Computed values

transition-state theory on r2SCAN+rVV10 (no better than guessing on published processes) run on bare Ru(0001) versus methylated amorphous SiO2 (a model of SiOCH), with 2.8 Si-CH3 and 1.4 OH per nm², initial uptake of dicarbonyl(cyclopentadienyl)cobalt after the inhibitor bis(dimethylamino)dimethylsilane (100 Pa; a full layer wherever it stays), precursor at 10 Pa (remark: this method missed its lab check on sticking probabilities; first steps on ideal surfaces, not a film's selectivity; one patch of a glass that a learned potential made; the slab may have a lower form; this approach missed its lab check on selectivity; uptake on Ru(0001) is rough) finished: decadic logarithm of the uptake rate ratio r(Ru(0001))/r(SiOCH) at 150 °C = 16.4, decadic logarithm of the uptake rate ratio r(Ru(0001))/r(SiOCH) at 250 °C = 13.2, decadic logarithm of the uptake rate ratio r(Ru(0001))/r(SiOCH) at 350 °C = 11.1